When MgTl2CdF6 (P4/mmm) is calculated with GAM, the E_form is -2.51 eV per atom.